DFT results

Task: estimate the DFT-r2SCAN result for cubic MnNi6Ir in Fm-3m.
Answer: bulk modulus 219 GPa

Q: What does r²SCAN+rVV10 give for hexagonal TlTa7Mo2N10 in P-6m2?
A: The bulk modulus is 272 GPa.

Q: What does DFT-r2SCAN give for Ba2Zn7(AsO4)6 in P-3?
A: The bulk modulus is 70 GPa.

Task: estimate the DFT-r2SCAN result for VCr2B4 in Immm.
Answer: bulk modulus 224 GPa

Task: estimate the DFT-r2SCAN result for LaCoN2 in P4/nmm.
Answer: bulk modulus 155 GPa

Q: What does r²SCAN+rVV10 give for orthorhombic Ga2SbO5 in Cmcm?
A: The bulk modulus is 139 GPa.

Q: What does DFT-r2SCAN give for Cd3In3As2PSe3 in Pmm2?
A: The bulk modulus is 56 GPa.

Task: estimate the DFT-r2SCAN result for cubic Cu3Cd2Ge in P4_132.
Answer: bulk modulus 107 GPa